{"formula": "PbF2 (β polymorph), (111) surface", "case": "ligand transfer F* + Si(CH3)4 → CH3* + SiF(CH3)3, which hands CH3 to a top Pb atom (originally bonded to 7 F), 1.35 nm² supercell", "xc": "ωB97M-V//r²SCAN+rVV10", "remark": "r2SCAN+rVV10 missed its lab check on barriers; a lower path may exist; a surface atom is also pulled from its site; may include a rearrangement of the surface", "E_a,rev (from the adsorbed products) [eV]": 1.20}
{"formula": "Si0.5Ge0.5(100)-(2×1), with one H on each dimer atom", "case": "etch step (*Ge)2(*GeH)SiF + HF(g) + H2O(g) → (*Ge)(*GeH)SiF2 + *GeH + H2O(g) (HF breaking the Si-Ge back bond, with H2O as the proton's relay), at the Si that starts bonded to F at 1.61, Ge at 2.38, Ge at 2.39 and Ge at 2.45 Å, whose 2.39 Å bond breaks, 1.22 nm² cell", "xc": "r²SCAN+rVV10", "remark": "this method missed its lab check on barriers; a higher saddle may lie on the way; one random arrangement of the alloy; the saddle covers only a later part of the step; the saddle covers only part of the step", "reverse barrier height measured from the adsorbed product state [eV]": 1.24}
{"formula": "Al(111) clean surface", "case": "reaction Si2H6 → SiH3* + SiH3* (dissociative adsorption), 1.10 nm² supercell", "xc": "rev-vdW-DF2//r²SCAN+rVV10", "remark": "r2SCAN+rVV10 missed its lab check on barriers; a lower path may exist; other bonds change too", "reverse activation energy [eV]": 1.14}
{"formula": "regular Si-Si bond near the SiO2/relaxed Si0.25Ge0.75(001) interface", "case": "0.7 Å into the Si0.25Ge0.75 from interface 2, total charge 0, reaction: Si-Si + H2O → Si-OH + H-Si", "xc": "r²SCAN", "remark": "one path at one site in one model; the bonds that change differ from those named; not checked against measurements", "reverse activation energy [eV]": 1.54}
{"formula": "α-quartz SiO2(0001) with a geminal silanol density of 9.7 × 10^14 OH/cm²", "case": "etch step (*O)2Si(OH)2 + HCl(g) + H2O(g) → (*O)2SiCl(OH) + H2O(g) + H2O(g) (HCl replacing OH, with H2O as the proton's relay), 1.44 nm² supercell", "xc": "rev-vdW-DF2//r²SCAN+rVV10", "remark": "r2SCAN+rVV10 missed its lab check on barriers; a higher saddle may lie on the way; the saddle covers only a later part of the step; the saddle covers only part of the step", "E_a,rev (from the adsorbed products) [eV]": 0.51}
{"formula": "H-terminated Ge(001)-(2×1) except at the reaction site", "case": "reaction SiH2Cl2(g) → SiHCl2* + H* (dissociative adsorption; SiHCl2 goes to the Sn atom and H to the Ge atom) at the two atoms of one dimer (bare Ge and bare Sn), 2.56 nm² supercell", "xc": "RPBE//r²SCAN+rVV10", "remark": "r2SCAN+rVV10 missed its lab check on barriers; one fragment hasn't reached its own site; the product isn't quite the equation's; the saddle may be that of another motion", "ΔE‡_rev (referenced to an intermediate) [eV]": 0.64}
{"formula": "three-coordinate Ge site (all three neighbors Si) close to the interface in SiO2-covered unstrained Si0.75Ge0.25(001)", "case": "0.5 Å into the Si0.75Ge0.25 from interface 2, total charge 0, reaction: Ge• + H2O → Ge-OH + H", "xc": "RPBE", "remark": "one path at one site in one model; the released atom ends up bonded, not free; an end point may not be fully relaxed; the products have a lower arrangement; not checked against measurements", "reverse activation energy [eV]": 0.48, "reaction energy ΔE_r (E_FS − E_IS) [eV]": 1.40}
{"formula": "β-Si3N4(10-10) with surface group densities of 4.5 nm⁻² for NH2 and 4.5 nm⁻² for NH", "case": "etch step (*N)3Si(NH2) + HCl(g) → (*N)2SiCl(NH2) + *NH (HCl breaking the Si-N back bond), cell area 1.32 nm²", "xc": "RPBE//r²SCAN+rVV10", "remark": "r2SCAN+rVV10 missed its lab check on barriers; a higher saddle may lie on the way; the saddle covers only a later part of the step; the saddle covers only part of the step", "reverse activation energy [eV]": 0.30}
{"formula": "Rh(111) with 1.0×10¹⁴ cm⁻² F adsorbed on the terrace", "case": "etch step *RhF3 + *F → RhF4(g) (the Rh is an adatom, and takes F from the terrace), 0.99 nm² supercell", "xc": "r²SCAN+rVV10", "remark": "not checked against measurements; a higher saddle may lie on the way; r2SCAN+rVV10's magnetism here may be an artefact", "E_a,rev (from the adsorbed products) [eV]": 0.60}
{"formula": "a Si dangling bond (backed by three O) near the interface of SiO2 on Si0.5Ge0.5(001) strained to Si", "case": "3.6 Å into the amorphous SiO2 from interface 2, total charge 0, reaction: Si• + NH3 → Si-NH2 + H", "xc": "RPBE", "remark": "one path at one site in one model; the bonds that change differ from those named; an end point may not be fully relaxed; more than one step, with one saddle converged; the products have a lower arrangement; no saddle lies above both ends; not checked against measurements", "reverse activation energy [eV]": 0.00}